Simulation summary

## β-gallium monoselenide
HSE06 + SOC results
Seebeck coefficient at zero doping and 900 K with 1/τ(E) ∝ DOS(E): 308 μV K⁻¹